Computed values

[r2SCAN ΔSCF] amorphous InGaZnO4, In atom (with a share of the trapped electrons; neighbours O at 2.11, 2.11, 2.13 and 2.28 Å; nearest metal In at 3.11 Å; 2.1 Å from the defect) at an O vacancy (charge 0; the missing O was bonded to 2 In, 1 Ga and 1 Zn; nearest metals In at 1.9 Å, Zn at 2.0 Å, Ga at 2.0 Å, In at 2.1 Å and Zn at 3.3 Å) (remark: not checked against measurements; a learned potential made the glass): XPS chemical shift ΔE_b of the In 3d level relative to its mean in the defect-free film = -0.19 eV